Simulation summary

Formula	Space group	Case	Method	Remark	Result
CH3CH2I* → C2H5* + I* on Ir(111) already carrying 7.8 × 10¹⁴ CO/cm²	-	in-plane cell area 1.03 nm²	RPBE//rev-vdW-DF2	the barrier may be too high, as the path starts above the reactants' lowest state; the layer rearranges into a higher form than its reference, and a lower one may exist; further bonds break past the saddle	transition-state energy relative to that on the clean surface, both referenced to the gas phase 1.89 eV
bare Mo(110)	-	band of the bend of NH bonded to C and two Mo (mixed with the bend of CH bonded to two C and Mo; the 3rd highest in wavenumber of 3 such; one mode per cell) at the reacting site after the step aniline → NHPh* + H* (aniline dissociates at a bond to H), 1.1 nm² cell	rev-vdW-DF2	such values missed their lab check in r2SCAN+rVV10; the product may have lower forms	harm. freq. 704 cm-1
Pt2Si	I4/mmm	isolated 0.4 nm thick (001) slab, 3-atomic-layer slab, Si termination on both surfaces, 300 K, current ∥ [010]	PBEsol on rescaled r2SCAN geometries	not checked against measurements	ballistic Landauer conductance per width 1.61 G₀/nm; area-specific ballistic conductance G_bal/A 0.315 ×10¹⁵ S/m²; area-normalized ballistic conductance relative to bulk 0.630; σ/σ_bulk (same constant τ) 0.489
H2O* → OH* + H* on Ru(0001) at a DMPD precoverage of 1.3 nm⁻²	-	1.59 nm² cell, dmpd: 2,4-dimethylpentadienyl	harmonic transition-state theory on optB88-vdW//rev-vdW-DF2	the same calculation in rev-vdW-DF2 missed its lab check on clean surfaces' barriers; any barrier to entering the layer is left out	log10 of the reactive sticking probability at 300 °C, assuming no blocking by the layer -3.1